First-principles data

HfNb2O7 (Pnma, orthorhombic) | r²SCAN+rVV10 | volume 12.2 Å³/atom
FeNi3 (P63/mmc) | r2SCAN meta-GGA | density 8.88 g/cm³ | energy above competing phases 9 meV/atom | cohesive energy 4.78 eV/atom | states at Fermi level 0.54 per eV per atom
RbTiCdAs2 (Cmme, orthorhombic) | r2SCAN meta-GGA | largest atomic moment 0.82 μB | magnetisation 0.00 T | lead of parallel spins over the best other order -4 meV per magnetic atom
tetragonal CsN3 (I4/mcm) | AFQMC on cohesion (against r²SCAN) | correction by AFQMC to the cohesive energy -0.02 eV per atom
Na2TeI6 (P312, trigonal) | r²SCAN+rVV10 | density 4.23 g/cm³ | energy above competing phases 33 meV/atom | cohesive energy 2.20 eV/atom
Bi2ZrSnS6 (P21/m) | r²SCAN+rVV10 | volume 25.3 Å³/atom
TiIn (P4/mmm, tetragonal) | r2SCAN meta-GGA | formation energy -0.26 eV/atom
In2B (R-3m, rhombohedral) | r2SCAN meta-GGA | volume 21.0 Å³/atom
Ba3InN3 (P4/nmm, tetragonal) | r2SCAN meta-GGA | largest atomic moment 0.22 μB | magnetisation 0.00 T | size of the spin polarisation at Fermi level 0.00 % | lead of parallel spins over the best other order -22.7 meV per magnetic atom
Ba2Mn5N5 (I4/m, tetragonal) | r2SCAN meta-GGA | largest atomic moment 3.06 μB | magnetisation 0.00 T | size of the spin polarisation at Fermi level 0.00 %
magnesium tin nitride (R-3m, rhombohedral) | r²SCAN+rVV10 | net magnetic moment 0.00 μB/atom
CaMn3Ge (P4/nmm) | r2SCAN meta-GGA (remark: the magnetic order is undecided) | largest atomic moment 3.81 μB | magnetisation 0.00 T | size of the spin polarisation at Fermi level 0.00 % | lead of parallel spins over the best other order -190 meV per magnetic atom
Na3Sr5Nb4V4O24 (C2, monoclinic), (221) surface | r2SCAN meta-GGA | surface energy 1.19 J/m2
Tl2In2Se3 (P-62m, hexagonal) | HSE06+D3 | formation energy -0.51 eV/atom
AlPO4 (I41/amd) | DD-RSH-CAM | calculated excess of the least direct gap over the band gap by DD-RSH-CAM 0.00 eV
Cu3Cd2O5 (Cmmm, orthorhombic) | r²SCAN+U | density 7.12 g/cm³